DFT results

Task: estimate the PW6B95-D3(BJ)//ωB97X-D3(BJ) result for Co(CH2CHCH2)(CO)3 + AlH3 → CoH(CO)3 + AlH2(CH2CHCH2) (gas-phase ligand exchange) (remark: not checked against measurements; the saddle lies below the separated products).
Answer: singlet TS enthalpy relative to isolated reactants (T = 298 K) 26.5 kJ/mol

Task: estimate the PW6B95-D3(BJ)//ωB97X-D3(BJ) result for the gas-phase reaction Si(CH3)3(OCH3) + Si(OOH)(OSiH3)3 → Si(CH3)3(OOSi(OSiH3)3) + CH3OH (second reactant: a molecular model of a hydroperoxide; surface modeled: silica) (remark: not checked against measurements).
Answer: singlet TS enthalpy relative to isolated reactants (T = 298 K) 77.7 kJ/mol